First-principles data

HSE06 gives Al vacancy in CuAlS2 (space group P-4m2) (remark: further charges may be stable) a (−/2−) CTL above the VBM of 1.02 eV, a (−/2−) CTL below the CBM of 1.74 eV, a (2−/3−) CTL above the VBM of 1.54 eV and a (2−/3−) CTL below the CBM of 1.22 eV. r²SCAN+U gives the (001) facet of BaFe2(P2O7)2 (space group P-1) (half a layer of Ba termination above O) a surface formation energy of 0.6 J m⁻². r²SCAN predicts that the (001) facet of hafnium gallium nitride Hf3GaN (space group Cmcm) (HfGa termination above Hf and, on the other side, Hf termination above N) has a surface energy γ̄ (mean of top and bottom surfaces) of 2.20 J m⁻² and a half the trace of the mean surface stress tensor (tensile positive) of 3.4 N/m. r²SCAN+rVV10 gives the lithium silver uranium chloride LiAg2UCl8 (space group P2/m) a magnetic moment of 0.0 Bohr magnetons per atom. r²SCAN gives a random alloy of BaSixGe1−xO3 (x = 0.25) (space group P2_12_12_1) a mean separation between nearest-neighbor silicon and oxygen atoms of 1.64 Å and a mean separation between nearest-neighbor germanium and oxygen atoms of 1.76 Å. r²SCAN+rVV10 with HSE06 band edges predicts that a V_I center in α-titanium nitride iodide (space group Pmmn) (chemical potentials set by the host's decomposition products) has a formation energy (charge +1, Fermi level at VBM) of 0.26 eV and a formation energy (charge 0, Fermi level at VBM) of 0.80 eV. r²SCAN predicts that a random alloy of LaScxRh1−xO3 (x = 0.75) (space group Pnma) has an average volume per atom of 13 Å3/atom. r²SCAN predicts that the (001) facet of erbium iron germanide ErFe2Ge2 (space group I4/mmm) (half a layer of Er termination above Ge) has a surface formation energy of 1.6 J m⁻². r²SCAN+rVV10 predicts that a random alloy of PbxSn1−xSe (x = 0.867) (space group Fm-3m) has a mean separation between nearest-neighbor lead and selenium atoms of 3.07 Å and a mean separation between nearest-neighbor tin and selenium atoms of 3.02 Å. r²SCAN predicts that the (011) facet of Ho2Zn(SO4)2(TeO3)2 (space group P-1) (O termination above half a layer of S2O2, O, O and Ho) (remark: 4f levels left out) has an E − E_VBM of occupied surface states of 0.82 eV and an average surface stress (fxx + fyy)/2 (positive in tension) of 0.7 N/m. r²SCAN gives the (31-1) facet of yttrium hafnium nitride Y2Hf2N3 (space group C2/m) (Hf termination above Y2N3) a vacuum work function of 3.0 eV. r²SCAN with HSE06 band edges predicts that a V_O center in HfGe2O6 (space group C2/c) (8f (0.13, 0.49, 0.95)) has a (2+/0) CTL above the VBM of 2.88 eV, a (2+/0) CTL below the CBM of 3.09 eV, a (0/−) CTL above the VBM of 4.92 eV, a (0/−) CTL below the CBM of 1.04 eV, a (−/2−) CTL above the VBM of 5.00 eV and a (−/2−) CTL below the CBM of 0.96 eV. r²SCAN predicts that the (100) facet of TiPt8 intermetallic (space group I4/mmm) (3 Pt termination above TiPt2) has a surface formation energy of 2.3 J m⁻². r²SCAN with HSE06 band edges gives B on C's site in CaC2 (space group I4/mmm) (in the growth that favours it most) a formation energy ΔEf with the Fermi level at the center of the bandgap of -0.14 eV. r²SCAN gives the (10-11) facet of vanadium iron germanide V2Fe3Ge2 (space group R3m) (half a layer of Ge termination above V, from the bulk band edges) an electron affinity (EA) of 4.0 eV. r²SCAN+rVV10 predicts that a random alloy of ZrxMo1−xS2 (x = 0.857) (space group P-3m1) has a mixing energy of 28.4 meV per atom, a solid-solution interaction parameter W of 0.696 eV per shared site, a total spin moment per atom of 0.06 Bohr magnetons per atom, a density ρ of 3.88 g/cc and an excess volume relative to Vegard's law of 0.7 %.